## a single Rh adatom on Cu(110)
r2SCAN+rVV10 results
minimum adatom–Cu distance in the ground-state adsorption geometry: 2.43 Å
h_ad at the global-minimum site (zero at the clean surface's outermost atom): 1.18 Å
Bader partial charge at the energetically preferred site: -0.33 e
size of the adatom's Hirshfeld spin moment at its lowest-energy binding site: 0.00 μB